First-principles data

Calculations on Co2Ta9S6 (space group P-62m) with r²SCAN yield a field gradient Vzz (Co) of 4.47 ×10²¹ V/m², a field gradient's asymmetry (Co) of 0.00, a quadrupole coupling size (Co) of 45.4 MHz and a highest NQR line (Co) of 9.74 MHz.
With r²SCAN, we obtain for NbPd9Ga2 (space group P4/mmm) a field gradient Vzz (Nb) of 0.90 ×10²¹ V/m², a field gradient's asymmetry (Nb) of 0.00, a quadrupole coupling size (Nb) of 6.95 MHz, a highest NQR line (Nb) of 1.16 MHz, a field gradient Vzz (Ga) of 0.37 ×10²¹ V/m² and a field gradient's asymmetry (Ga) of 0.00.
Calculations on SrNi2GeN (space group Cmcm) with r²SCAN yield a field gradient Vzz (Sr) of -5.67 ×10²¹ V/m², a field gradient's asymmetry (Sr) of 0.84, a quadrupole coupling size (Sr) of 41.8 MHz, a highest NQR line (Sr) of 6.55 MHz, a field gradient Vzz (Ni) of 1.67 ×10²¹ V/m² and a field gradient's asymmetry (Ni) of 0.47.
With r²SCAN, we obtain for orthorhombic Cr2Ni5Ru (space group Immm, #71) a field gradient Vzz (Ru) of 4.36 ×10²¹ V/m², a field gradient's asymmetry (Ru) of 0.33, a quadrupole coupling size (Ru) of 48.5 MHz and a highest NQR line (Ru) of 14.3 MHz.
Calculations on monoclinic Ca2HfNbAs4 (space group P2/m, #10) with r²SCAN yield a field gradient Vzz (Hf) of -8.97 ×10²¹ V/m², a field gradient's asymmetry (Hf) of 0.54, a quadrupole coupling size (Hf) of 731 MHz, a highest NQR line (Hf) of 152 MHz, a field gradient Vzz (Nb) of -4.28 ×10²¹ V/m² and a field gradient's asymmetry (Nb) of 0.68.
Calculations on triclinic Ta3Nb2Au2 (space group P-1, #2) with r²SCAN yield a field gradient Vzz (Nb) of 2.90 ×10²¹ V/m², a field gradient's asymmetry (Nb) of 0.79, a quadrupole coupling size (Nb) of 22.4 MHz and a highest NQR line (Nb) of 3.55 MHz.
With r²SCAN, we obtain for orthorhombic dimolybdenum nitride (Mo2N) (space group Pbcn, #60) a field gradient Vzz (Mo) of -1.05 ×10²¹ V/m², a field gradient's asymmetry (Mo) of 0.23, a quadrupole coupling size (Mo) of 0.557 MHz, a highest NQR line (Mo) of 0.165 MHz, a field gradient Vzz (N) of 0.70 ×10²¹ V/m² and a field gradient's asymmetry (N) of 0.92.
Calculations on triclinic C10H20N6NiO8S2 (space group P-1, #2) with r²SCAN+rVV10 yield a field gradient Vzz (Ni) of -17.2 ×10²¹ V/m², a field gradient's asymmetry (Ni) of 0.46, a quadrupole coupling size (Ni) of 67.6 MHz, a highest NQR line (Ni) of 34.9 MHz, a field gradient Vzz (S) of 19.4 ×10²¹ V/m² and a field gradient's asymmetry (S) of 0.35.
With r²SCAN, we obtain for tetragonal Sr2ZnAl7 (space group P-4m2, #115) a field gradient Vzz (Sr) of 1.81 ×10²¹ V/m², a field gradient's asymmetry (Sr) of 0.29, a quadrupole coupling size (Sr) of 13.4 MHz, a highest NQR line (Sr) of 2.21 MHz, a field gradient Vzz (Zn) of -3.57 ×10²¹ V/m² and a field gradient's asymmetry (Zn) of 0.00.
With r²SCAN, we obtain for tetragonal Sc3MgHf2 (space group P4/mmm, #123) a field gradient Vzz (Mg) of -0.48 ×10²¹ V/m², a field gradient's asymmetry (Mg) of 0.00, a quadrupole coupling size (Mg) of 2.31 MHz, a highest NQR line (Mg) of 0.692 MHz, a field gradient Vzz (Hf) of 7.54 ×10²¹ V/m² and a field gradient's asymmetry (Hf) of 0.00.
Calculations on Ca2Cu4Zn3Ga (space group P-4m2) with r²SCAN yield a field gradient Vzz (Ca) of 0.79 ×10²¹ V/m², a field gradient's asymmetry (Ca) of 0.26, a quadrupole coupling size (Ca) of 0.776 MHz, a highest NQR line (Ca) of 0.165 MHz, a field gradient Vzz (Ga) of -2.18 ×10²¹ V/m² and a field gradient's asymmetry (Ga) of 0.00.
Calculations on monoclinic Tl2LaNpSe4 (space group P2/m, #10) with r²SCAN+rVV10 yield a field gradient Vzz (La) of 3.96 ×10²¹ V/m², a field gradient's asymmetry (La) of 0.26, a quadrupole coupling size (La) of 19.7 MHz and a highest NQR line (La) of 4.20 MHz.